{"compound": "Mg at the Σ7 (321) symmetric tilt boundary with a [-111] tilt axis in fcc iridium", "system": "areal solute density 1.21 atoms/nm²", "method": "PBEsol", "remark": "the same calculation in r2SCAN missed its lab check", "minimum segregation energy over all sites, relative to the most stable bulk Ir site (negative if bound) [eV]": -0.19}
{"compound": "Cl diffusion along the coincidence interface of Ir(111) with two sheets of graphene", "system": "lattice-matched at 13:16 surface cells with a 13.9° twist, mismatch strain of -0.5% and -0.5% taken up by graphene", "method": "r2SCAN+rVV10", "remark": "the same calculation in r2SCAN missed its lab check; an idealized interface", "segregation energy relative to the most stable site in bulk Ir (negative = favourable) [eV]": -4.49}
{"compound": "interphase-boundary diffusion of H along coincidence-matched Ir(111)/β-Si3N4(0001)", "system": "25:3 heterointerface supercell, azimuthal angle 30°, misfit strain of 3.2% and 3.2% accommodated in Si3N4", "method": "r2SCAN", "remark": "this method missed its lab check; an idealized interface; some host atoms leave their sites in the lowest form", "segregation energy relative to the most stable site in bulk Ir (negative = favourable) [eV]": -2.03}
{"compound": "interfacial diffusion of Pd at the Ir(111)/α-quartz SiO2(0001) coincidence interface with O termination", "system": "13:4 heterointerface supercell, azimuthal angle 13.9°, misfit strain of -0.4% and -0.4% accommodated in SiO2", "method": "r2SCAN", "remark": "this method missed its lab check; an idealized interface", "segregation energy relative to the most stable site in bulk Ir (negative = favourable) [eV]": -0.92}